We ran HSE06 on C on O's site with added H near the interface of amorphous SiO2 on amorphous InGaZnO4 (model 2) (1.9 Å into the amorphous InGaZnO4 from interface 1) (remark: one site in one model; a metastable level; this method missed its lab check) and found that its thermodynamic charge-state transition energy (+2/+1) measured from the valence band top of amorphous InGaZnO4 is 1.44 eV.
We ran TASK on N-decorated O vacancy near the interface of amorphous Al2O3 on amorphous InGaZnO4 (at a depth of 1.5 Å in amorphous InGaZnO4 from interface 1) (remark: one site in one model; a metastable level in HSE06; the defect moves or rebonds away from this site; a nearby site is lower; a lower state of another sort isn't counted; includes a wider rearrangement of the stack; the same calculation in HSE06 missed its lab check) and found that its thermodynamic charge-state transition energy (+4/+3) measured from the valence band top of amorphous InGaZnO4 is 1.08 eV.
When defect complex of C_O and H near the interface of amorphous HfO2 on amorphous InGaZnO4 (at a depth of 3.7 Å in amorphous InGaZnO4 from interface 2) is calculated with HSE06 (remark: one site in one model; a metastable level; the glass itself may hold the carrier; includes a wider rearrangement of the stack; this method missed its lab check), the thermodynamic charge-state transition energy (+4/+3) measured from the valence band top of amorphous InGaZnO4 is 1.66 eV.